We ran rev-vdW-DF2 on MoReS3Se [Pmm2, No. 25] (biaxially strained by -2.4% in the (010) plane) and found that its D(E) averaged from about 0.4 eV below to about 0.4 eV above E_F is 0.385 states/eV per atom, its E_strain is 12.83 meV per atom and its average of the two in-plane principal stresses (tension taken as positive) is -4.905 GPa.
We ran PBE on CoNi3Si8 [Pm-3m] (-1.5% biaxial strain in the (111) plane, other dimensions held) (remark: doubtful) and found that its D(E) averaged from about 0.4 eV below to about 0.4 eV above E_F is 0.173 states/eV per atom.
When W2MoVS8 [Pmm2, No. 25] (-3% equibiaxial strain in (010), other strain components zero) is calculated with optB88-vdW, the D(E) averaged from about 0.4 eV below to about 0.4 eV above E_F is 0.245 states/eV per atom.
When WTi3O8 [P2/m] (+1.5% shear strain between [010] and [001]) is calculated with PBEsol (remark: doubtful), the D(E) averaged from about 0.4 eV below to about 0.4 eV above E_F is 0.401 states/eV per atom.